Simulation summary

With r2SCAN meta-GGA, we obtain for orthorhombic ScTi₂N (space group Cmmm) an electron occupation of the 3d subshell per scandium atom of 1.8, a scandium 3d band centre (filled states only, Fermi level at zero) of -1.16 eV, an electron occupation of the 3d subshell per titanium atom of 2.8, a titanium 3d band centre (filled states only, Fermi level at zero) of -1.32 eV, an electron occupation of the 2p subshell per nitrogen atom of 4.2 and a nitrogen 2p band centre (filled states only, Fermi level at zero) of -4.74 eV.
With r²SCAN+rVV10, we obtain for monoclinic C₁₉H₁₆ClNO₃ (space group P2₁) an electron occupation of the 2p subshell per carbon atom of 2.8, a normalized first moment of the occupied C 2p projected density of states about the VBM of -4.54 eV, an electron occupation of the 1s subshell per hydrogen atom of 0.7, a normalized first moment of the occupied H 1s projected density of states about the VBM of -5.20 eV, an electron occupation of the 2p subshell per oxygen atom of 4.4 and a normalized first moment of the occupied O 2p projected density of states about the VBM of -3.35 eV.
With r2SCAN meta-GGA, we obtain for monoclinic Ca₂InIrO₆ (space group P2₁/c) an electron occupation of the 2p subshell per oxygen atom of 5.1 and a normalized first moment of the occupied O 2p projected density of states about the VBM of -3.57 eV.
Calculations on Zr3Ni2RhZn3 (space group P-62m) with r2SCAN meta-GGA yield an electron occupation of the 4d subshell per zirconium atom of 3.3, a zirconium 4d band centre (filled states only, Fermi level at zero) of -2.27 eV, an electron occupation of the 3d subshell per nickel atom of 8.8, a nickel 3d band centre (filled states only, Fermi level at zero) of -2.28 eV, an electron occupation of the 4d subshell per rhodium atom of 8.6 and a rhodium 4d band centre (filled states only, Fermi level at zero) of -2.68 eV.
Calculations on monoclinic Y₂Sc₃Pt₂ (space group C2/m) with r2SCAN meta-GGA yield an electron occupation of the 4d subshell per yttrium atom of 2.1, an yttrium 4d band centre (filled states only, Fermi level at zero) of -1.58 eV, an electron occupation of the 3d subshell per scandium atom of 1.8, a scandium 3d band centre (filled states only, Fermi level at zero) of -1.80 eV, an electron occupation of the 5d subshell per platinum atom of 9.0 and a platinum 5d band centre (filled states only, Fermi level at zero) of -3.88 eV.
Calculations on hexagonal Hf₅AgSn₃ (space group P6₃/mcm) with r2SCAN meta-GGA yield an electron occupation of the 5p subshell per tin atom of 3.0 and a tin 5p band centre (filled states only, Fermi level at zero) of -3.03 eV.
Calculations on tetragonal MgCrIr₄Ga₂ (space group P4/mmm) with r2SCAN meta-GGA yield an electron occupation of the 3d subshell per chromium atom of 4.9, a chromium 3d band centre (filled states only, Fermi level at zero) of -2.69 eV, an electron occupation of the 5d subshell per iridium atom of 8.1, an iridium 5d band centre (filled states only, Fermi level at zero) of -3.50 eV, an electron occupation of the 4s subshell per gallium atom of 1.2 and a gallium 4s band centre (filled states only, Fermi level at zero) of -8.17 eV.
With r2SCAN meta-GGA, we obtain for cubic TiNiRhGa (space group F4̄3m) an electron occupation of the 3d subshell per titanium atom of 2.8, a titanium 3d band centre (filled states only, Fermi level at zero) of -2.67 eV, an electron occupation of the 3d subshell per nickel atom of 8.8, a nickel 3d band centre (filled states only, Fermi level at zero) of -2.55 eV, an electron occupation of the 4d subshell per rhodium atom of 8.3 and a rhodium 4d band centre (filled states only, Fermi level at zero) of -3.39 eV.
With r2SCAN meta-GGA, we obtain for parahopeite (Zn₃(PO₄)₂·4H₂O) an electron occupation of the 3d subshell per zinc atom of 9.9, a normalized first moment of the occupied Zn 3d projected density of states about the VBM of -3.83 eV, an electron occupation of the 1s subshell per hydrogen atom of 0.4, a normalized first moment of the occupied H 1s projected density of states about the VBM of -7.09 eV, an electron occupation of the 3p subshell per phosphorus atom of 1.0 and a normalized first moment of the occupied P 3p projected density of states about the VBM of -4.96 eV.
With r2SCAN meta-GGA, we obtain for tetragonal HfTiAl₆ (space group P4/mmm) an electron occupation of the 5d subshell per hafnium atom of 3.6, a hafnium 5d band centre (filled states only, Fermi level at zero) of -2.97 eV, an electron occupation of the 3d subshell per titanium atom of 3.2, a titanium 3d band centre (filled states only, Fermi level at zero) of -2.12 eV, an electron occupation of the 3p subshell per aluminum atom of 2.2 and an aluminum 3p band centre (filled states only, Fermi level at zero) of -4.28 eV.
Calculations on trigonal ZrPd₃In₂ (space group P3̄m1) with r2SCAN meta-GGA yield an electron occupation of the 4d subshell per zirconium atom of 2.8, a zirconium 4d band centre (filled states only, Fermi level at zero) of -2.81 eV, an electron occupation of the 4d subshell per palladium atom of 9.3, a palladium 4d band centre (filled states only, Fermi level at zero) of -3.54 eV, an electron occupation of the 5s subshell per indium atom of 1.1 and an indium 5s band centre (filled states only, Fermi level at zero) of -6.57 eV.
Calculations on Mn2VSe3 (space group P21/m) with r²SCAN+rVV10 yield an electron occupation of the 3d subshell per manganese atom of 5.4, a manganese 3d band centre (filled states only, Fermi level at zero) of -3.00 eV, an electron occupation of the 3d subshell per vanadium atom of 3.8, a vanadium 3d band centre (filled states only, Fermi level at zero) of -1.55 eV, an electron occupation of the 4p subshell per selenium atom of 4.8 and a selenium 4p band centre (filled states only, Fermi level at zero) of -3.28 eV.
With r2SCAN meta-GGA, we obtain for tetragonal Ag₂GeP₂ (space group I4̄2d) an electron occupation of the 4d subshell per silver atom of 9.8, a silver 4d band centre (filled states only, Fermi level at zero) of -4.86 eV, an electron occupation of the 4s subshell per germanium atom of 1.3, a germanium 4s band centre (filled states only, Fermi level at zero) of -10.40 eV, an electron occupation of the 4p subshell per germanium atom of 2.5 and an electron occupation of the 3p subshell per phosphorus atom of 3.9.
Calculations on Ba8Y3Pt4O18 (space group Pm-3m) with r2SCAN meta-GGA yield an electron occupation of the 2p subshell per oxygen atom of 5.1 and an oxygen 2p band centre (filled states only, Fermi level at zero) of -3.26 eV.
Calculations on rhombohedral Sr₆La₂Al₅Ta₃O₂₄ (space group R3̄m) with r2SCAN meta-GGA yield an electron occupation of the 5d subshell per lanthanum atom of 1.1, a normalized first moment of the occupied La 5d projected density of states about the VBM of -2.52 eV, an electron occupation of the 4f subshell per lanthanum atom of 0.2, a normalized first moment of the occupied La 4f projected density of states about the VBM of -1.53 eV, an electron occupation of the 3p subshell per aluminum atom of 0.6 and a normalized first moment of the occupied Al 3p projected density of states about the VBM of -4.11 eV.
Calculations on tetragonal MnPdAu₂ (space group P4/mmm) with r2SCAN meta-GGA yield an electron occupation of the 3d subshell per manganese atom of 5.5, a manganese 3d band centre (filled states only, Fermi level at zero) of -3.40 eV, an electron occupation of the 4d subshell per palladium atom of 9.5, a palladium 4d band centre (filled states only, Fermi level at zero) of -2.40 eV, an electron occupation of the 5d subshell per gold atom of 9.7 and a gold 5d band centre (filled states only, Fermi level at zero) of -4.73 eV.
With r²SCAN+U, we obtain for rhombohedral BaCo₃V₂O₈(OH)₂ (space group R3̄m) an electron occupation of the 5p subshell per barium atom of 5.9, a normalized first moment of the occupied Ba 5p projected density of states about the VBM of -11.47 eV, an electron occupation of the 3d subshell per cobalt atom of 7.2, a normalized first moment of the occupied Co 3d projected density of states about the VBM of -2.47 eV, an electron occupation of the 3d subshell per vanadium atom of 2.9 and a normalized first moment of the occupied V 3d projected density of states about the VBM of -3.91 eV.
With r2SCAN meta-GGA, we obtain for tetragonal Zr₅Ru₄Rh (space group P4/mmm) an electron occupation of the 4d subshell per zirconium atom of 2.9, a zirconium 4d band centre (filled states only, Fermi level at zero) of -3.09 eV, an electron occupation of the 4d subshell per ruthenium atom of 7.4, a ruthenium 4d band centre (filled states only, Fermi level at zero) of -2.91 eV, an electron occupation of the 4d subshell per rhodium atom of 8.3 and a rhodium 4d band centre (filled states only, Fermi level at zero) of -3.40 eV.
With r2SCAN meta-GGA, we obtain for orthorhombic Pt₂InGe (space group Pmmn) an electron occupation of the 5d subshell per platinum atom of 9.0, a platinum 5d band centre (filled states only, Fermi level at zero) of -3.85 eV, an electron occupation of the 5s subshell per indium atom of 1.2, an indium 5s band centre (filled states only, Fermi level at zero) of -5.90 eV, an electron occupation of the 5p subshell per indium atom of 1.9 and an indium 5p band centre (filled states only, Fermi level at zero) of -3.85 eV.
With r2SCAN meta-GGA, we obtain for hexagonal VCoGa (space group P6₃/mmc) an electron occupation of the 4p subshell per gallium atom of 2.6 and a gallium 4p band centre (filled states only, Fermi level at zero) of -3.69 eV.
Calculations on BaLa2Mn6Si6 (space group I4/mmm) with r2SCAN meta-GGA yield an electron occupation of the 3d subshell per manganese atom of 5.6, a manganese 3d band centre (filled states only, Fermi level at zero) of -3.16 eV, an electron occupation of the 3p subshell per silicon atom of 3.4 and a silicon 3p band centre (filled states only, Fermi level at zero) of -2.83 eV.
Calculations on SnSO4 (space group P21/c) with r2SCAN meta-GGA yield an electron occupation of the 5s subshell per tin atom of 1.8, a normalized first moment of the occupied Sn 5s projected density of states about the VBM of -2.80 eV, an electron occupation of the 5p subshell per tin atom of 0.9, a normalized first moment of the occupied Sn 5p projected density of states about the VBM of -3.69 eV, an electron occupation of the 3p subshell per sulfur atom of 1.2 and a normalized first moment of the occupied S 3p projected density of states about the VBM of -6.65 eV.
With r²SCAN+rVV10, we obtain for monoclinic C₁₃H₁₁Cl₂N₃O₃ (space group P2₁) an electron occupation of the 2p subshell per carbon atom of 2.6, a normalized first moment of the occupied C 2p projected density of states about the VBM of -5.44 eV, an electron occupation of the 1s subshell per hydrogen atom of 0.6, a normalized first moment of the occupied H 1s projected density of states about the VBM of -6.79 eV, an electron occupation of the 2p subshell per oxygen atom of 4.8 and a normalized first moment of the occupied O 2p projected density of states about the VBM of -4.48 eV.
With r2SCAN meta-GGA, we obtain for rhombohedral LaMnNi₂ (space group R3̄m) an electron occupation of the 3d subshell per nickel atom of 8.9 and a nickel 3d band centre (filled states only, Fermi level at zero) of -1.86 eV.
Calculations on orthorhombic Y₃AsSe₂ (space group Immm) with r2SCAN meta-GGA yield an electron occupation of the 4d subshell per yttrium atom of 2.1, an electron occupation of the 4s subshell per arsenic atom of 1.5, an arsenic 4s band centre (filled states only, Fermi level at zero) of -11.68 eV, an electron occupation of the 4p subshell per arsenic atom of 3.9, an arsenic 4p band centre (filled states only, Fermi level at zero) of -3.53 eV and an electron occupation of the 4p subshell per selenium atom of 4.6.
With r2SCAN meta-GGA, we obtain for monoclinic Ba₃SrMg (space group C2/m) an electron occupation of the 5p subshell per barium atom of 6.0 and a barium 5p band centre (filled states only, Fermi level at zero) of -14.56 eV.
With r2SCAN meta-GGA, we obtain for hexagonal CaLa₄Si₃O₁₃ (space group P6₃) an electron occupation of the 2p subshell per oxygen atom of 5.0 and a normalized first moment of the occupied O 2p projected density of states about the VBM of -2.04 eV.
Calculations on Cd3BeO4 (space group Pmn21) with r2SCAN meta-GGA yield an electron occupation of the 4d subshell per cadmium atom of 9.9, a normalized first moment of the occupied Cd 4d projected density of states about the VBM of -6.61 eV, an electron occupation of the 2p subshell per oxygen atom of 5.2 and a normalized first moment of the occupied O 2p projected density of states about the VBM of -2.05 eV.
With r2SCAN meta-GGA, we obtain for triclinic Co₄Ni₇Pt (space group P1̄) an electron occupation of the 3d subshell per cobalt atom of 7.7, a cobalt 3d band centre (filled states only, Fermi level at zero) of -2.95 eV, an electron occupation of the 3d subshell per nickel atom of 8.8, a nickel 3d band centre (filled states only, Fermi level at zero) of -2.32 eV, an electron occupation of the 5d subshell per platinum atom of 9.0 and a platinum 5d band centre (filled states only, Fermi level at zero) of -4.35 eV.
With r2SCAN meta-GGA, we obtain for cubic HfZrFeNi (space group F4̄3m) an electron occupation of the 5d subshell per hafnium atom of 3.1, a hafnium 5d band centre (filled states only, Fermi level at zero) of -2.48 eV, an electron occupation of the 4d subshell per zirconium atom of 3.2, a zirconium 4d band centre (filled states only, Fermi level at zero) of -2.49 eV, an electron occupation of the 3d subshell per iron atom of 6.9 and an iron 3d band centre (filled states only, Fermi level at zero) of -1.82 eV.
With r2SCAN meta-GGA, we obtain for tetragonal Ba₂SnTaO₆ (space group I4/m) an electron occupation of the 5d subshell per tantalum atom of 2.4, a tantalum 5d band centre (filled states only, Fermi level at zero) of -6.59 eV, an electron occupation of the 2p subshell per oxygen atom of 5.0 and an oxygen 2p band centre (filled states only, Fermi level at zero) of -5.23 eV.
With r2SCAN meta-GGA, we obtain for Ruddlesden-Popper K₃Zn₂F₇ an electron occupation of the 3p subshell per potassium atom of 6.0, a normalized first moment of the occupied K 3p projected density of states about the VBM of -10.87 eV, an electron occupation of the 3d subshell per zinc atom of 10, a normalized first moment of the occupied Zn 3d projected density of states about the VBM of -3.24 eV, an electron occupation of the 2p subshell per fluorine atom of 5.8 and a normalized first moment of the occupied F 2p projected density of states about the VBM of -2.54 eV.